Computed values

- monoclinic CuP2O6 in C2/c, #15: DFT-HSE06 theoretical energy gap 4.61 eV
- tetragonal RhYP in I4_1md, #109: DFT-r2SCAN spectral reflectance R(λ) at 450 nm 48 %, spectral reflectance R(λ) at 550 nm 53 %, spectral reflectance R(λ) at 633 nm 51 %, spectral reflectance R(λ) at 650 nm 52 %
- tetragonal Ag2Zr3Hf in P4mm, #99: DFT-r2SCAN shortest Hf–Ag bond length 2.97 Å, shortest Zr–Ag bond length 3.02 Å
- rhombohedral In2AgSr in R-3m, #166: DFT-r2SCAN shortest Ag–In bond length 2.84 Å, shortest Sr–In bond length 3.47 Å
- hexagonal CuPt6CaB2 in P6/mmm, #191: DFT-r2SCAN (remark: elastically unstable) volumetric mass density 14.7 g/cc
- orthorhombic LiRb3Si4 in Pnma, #62: DFT-r2SCAN 4p-projected electron count per Rb site in the occupied bands 6.0, normalized first moment of the occupied Rb 4p projected density of states about the VBM -12.02 eV, 3p-projected electron count per Si site in the occupied bands 3.1, normalized first moment of the occupied Si 3p projected density of states about the VBM -1.80 eV
- orthorhombic Ni5CaSi3 in Cmcm, #63: DFT-r2SCAN 3d-projected electron count per Ni site in the occupied bands 8.9, Ni 3d-band center vs. E_F (occupied states) -2.33 eV, 3p-projected electron count per Si site in the occupied bands 3.2, Si 3p-band center vs. E_F (occupied states) -3.90 eV
- hexagonal PtMg3 in P6_3/mmc, #194: DFT-r2SCAN shortest Mg–Pt bond length 2.65 Å
- Pd7Pt2Bi2 in Imm2: DFT-r2SCAN 6p-projected electron count per Bi site in the occupied bands 3.0, Bi 6p-band center vs. E_F (occupied states) -4.19 eV
- TlFe2PdCl8 in C2/m: r²SCAN+U+rVV10 effective mass of electrons along the crystallographic b axis 3.0 m0, a-axis electron effective mass 17 m0
- AgInAl4Se8 in C2: r²SCAN+rVV10 shifted to the HSE06 gap theoretical excess of the optical onset over the energy gap 0.62 eV, absorption threshold for vertical transitions at α = 10 μm⁻¹ 3.57 eV, coefficient of direct absorption for 589 nm light 0.51 per μm, ideal solar cell efficiency for a 0.5 μm thick absorber with direct absorption only 14.6 %
- cubic SnHf3 in Pm-3m, #221: DFT-r2SCAN partial DOS of Hf 5d states at E_F per eV and Hf atom 0.64, partial DOS of Sn 5s states at E_F per eV and Sn atom 0.017, partial DOS of Sn 5p states at E_F per eV and Sn atom 0.29
- monoclinic Pt2Ni2Co3 in C2/m, #12: DFT-r2SCAN volume 12.2 Å^3/atom
- cubic Bi12Rh4Ca in Im-3, #204: r²SCAN+rVV10 density of electronic states at ε_F 0.40 per eV per atom
- TiIr4Zn2Ge in P4/mmm: DFT-r2SCAN ΔH_f -0.52 eV atom⁻¹
- rhombohedral Zn2AgFe in R-3m, #166: DFT-r2SCAN σ_abs/V for a small spherical nanoparticle in water at λ = 400–700 nm 17 μm²/μm³, σ_abs/V for a small spherical nanoparticle in water at λ = 700–1350 nm 3.2 μm²/μm³
- Hg3(AsO4)2 in P21/c: DFT-r2SCAN CBM effective mass 0.39 m0
- monoclinic Cm3AsS5Cl2 in Cc, #9: DFT-r2SCAN volume 23.4 Å^3/atom
- monoclinic La2IBr2 in C2/m, #12: r²SCAN+rVV10 4p-projected electron count per Br site in the occupied bands 5.1, Br 4p-band center vs. E_F (occupied states) -6.00 eV
- monoclinic Ni2Ba2ClF7 in P2_1/m, #11: r²SCAN+U CBM effective mass 16.00 m0
- monoclinic NpNiRbS3 in P2_1/m, #11: r²SCAN+rVV10 V_zz(Rb) -2.88 ×10²¹ V/m², Rb-site field-gradient asymmetry parameter 0.48, magnitude of the Rb quadrupole coupling constant 9.30 MHz, highest NQR transition frequency for Rb 4.83 MHz, V_zz(Ni) -5.06 ×10²¹ V/m², Ni-site field-gradient asymmetry parameter 0.48
- orthorhombic RhCoLa2 in Amm2, #38: DFT-r2SCAN 4d-projected electron count per Rh site in the occupied bands 8.4, Rh 4d-band center vs. E_F (occupied states) -2.38 eV
- triclinic VSn2RbF8 in P-1, #2: DFT-HSE06 theoretical energy gap 3.26 eV
- hexagonal PdCa2Si3 in P6/mmm, #191: DFT-r2SCAN average Bader volume per Ca atom 13.7 Å3, average Bader volume per Pd atom 26.2 Å3, average Bader volume per Si atom 23.3 Å3